Computed values

According to r²SCAN+rVV10, P4/nmm LaOCl(001) on C2/m Ga2O3(100) has a work of separation of 0.341 J/m², a shortest distance across of 2.71 Å and an interface dipole of -0.383 eV.

At the r²SCAN+rVV10 level, P63/mmc Ti2GaN(0001) on P63/mmc WSe2(0001) shows a shortest distance across of 2.50 Å and an interface dipole of 0.634 eV.

According to r²SCAN+rVV10, AgAlTe₂(101)/CdTe(100), fit 2 has a work of separation of 0.610 J/m², a shortest distance across of 2.58 Å and an interface dipole of -0.562 eV.

At the r²SCAN with hybrid band edges level, the interface between amorphous Si₀.₇Y₀.₃O₁.₈₅ and GaN (remark: a learned potential made the glass) shows a hole barrier of 1.41 eV.

At the r²SCAN+rVV10 level, Rh(100)/Nb₃Te₄(112̄0), fit 3 shows a work of separation of 2.45 J/m², a shortest distance across of 2.46 Å and a contact potential of 0.659 eV.

At the r²SCAN+rVV10 with HSE06 band edges level, a SrCl₂(110)/Sc₂Se₃(001) heterostructure shows a valence offset (film less substrate) of -2.57 eV and a conduction offset (film less substrate) of 2.83 eV.

At the r²SCAN level, InGaAs₂(110) contacted by Nb shows an interface energy of 0.248 J/m².

At the r²SCAN+rVV10 level, GaF₃(112̄0)/BaGeO₃(001) shows a work of separation of 0.953 J/m², a shortest distance across of 1.89 Å and an interface dipole of 3.86 eV.

At the r²SCAN+rVV10 with HSE06 band edges level, Fm-3m KCl(100) on Pm-3m Sr3BiN(110) shows a valence offset (film less substrate) of -5.54 eV and a conduction offset (film less substrate) of 0.327 eV.

At the r²SCAN level, Th4SnO6 (I4/mmm) shows a volume of 17.4 Å³ per atom.

At the r²SCAN level, the Cu(Ru) alloy at 600 K shows a free energy of segregation to grain boundaries of -0.176 eV, a segregation energy at the deepest site of -0.251 eV and a volume added per dissolved atom of 3.06 Å³.

According to r²SCAN+rVV10, P63/mmc Be(0001) on Fd-3m MgAl2O4(111), fit 2 has a shortest distance across of 1.58 Å and an interface dipole of 3.64 eV.

According to r²SCAN, Li₂ZnBe₃B₂O₈ (P4̄) has a shear modulus of 116 GPa and a Young's modulus of 291 GPa.

According to r²SCAN+rVV10, V₃Sn(111)/cubic C(111), fit 3 has a shortest distance across of 2.14 Å.

According to r²SCAN+rVV10 with HSE06 band edges, a trigonal La₂O₃(0001)/KErS₂(0001) heterostructure (remark: 4f levels left out) has a valence offset (film less substrate) of -2.79 eV and a conduction offset (film less substrate) of -0.717 eV.

According to r²SCAN+rVV10, FeCo(110)/KTaO₃(110) has a shortest distance across of 2.06 Å and an interface dipole of 1.02 eV.

At the r²SCAN+rVV10 with HSE06 band edges level, the Sr-ended SrHfO₃(101) (orthorhombic perovskite structure)–V(110) interface shows an electron barrier of 1.38 eV.

According to r²SCAN+rVV10, MgBe2N2 (P-3m1) has a formation energy of -1.26 eV per atom.

According to r²SCAN+rVV10 with HSE06 band edges, a Cu(111) contact to cubic C(111), fit 3 (remark: this method failed a lab check: a barrier's change between two metals on one substrate) has an electron barrier of 4.37 eV and a hole barrier of 0.934 eV. When Cu on C (diamond) is measured, the Schottky barrier for holes is 1.5 eV (film, (100) face, 298 to 973 K, B-doped about 1e17 cm-3, I-V thermionic emission fit).

According to HSE06 + SOC, a ZnSe/AlAsP (87.5% P) heterostructure on GaAs₀.₃₄P₀.₆₆(110) has a hole barrier from the first layer into the second of 0.0864 eV, a calculated first layer's gap of 2.33 eV and a calculated second layer's gap of 2.16 eV.

At the r²SCAN+rVV10 level, BaZrO₃(110)/BaSnO₃(110), fit 2 shows a work of separation of 3.41 J/m², a shortest distance across of 2.05 Å and an interface dipole of -0.254 eV.

According to r²SCAN+rVV10 with HSE06 band edges, P63/mmc Ta4AlC3(0001) on R-3c Al2O3(0001) (remark: this method failed a lab check: a barrier's change between two metals on one substrate) has an electron barrier of 4.18 eV and a hole barrier of 4.01 eV.

At the HSE06 level, the magnesium aluminum telluride MgAl₂Te₄ (Fd3̄m) shows a complexity factor of the electrons in HSE06 of 0.9, an electron mass in HSE06, in the lightest direction of 0.31 mₑ, an electron mass in HSE06, in the heaviest direction of 0.31 mₑ, a least vertical distance from the electrons' band to the next, near its edge, in HSE06 of 0.13 eV, an assured complexity factor of the electrons in HSE06 of 0.9 and an assured density-of-states mass of the electrons in HSE06 of 0.30 mₑ.

At the r²SCAN level, Sc3ZnO (Pm-3m) shows a bulk modulus of 109 GPa.